Task: estimate the AM05 result for Magnéli phase Ti6O11 (P-1).
Answer: electronic density of states near the Fermi level (within about 0.4 eV) 0.524 states/eV per atom, spin polarization ratio near the Fermi energy 19.91 % and maximum site-projected spin moment 0.419 μB

Q: What does PET-OMat-S (machine-learned potential) give for a neutral K interstitial in KAuCl4 (P21/c) (24-atom cell, from the pure elements)?
A: The defect formation energy is -3.0 eV.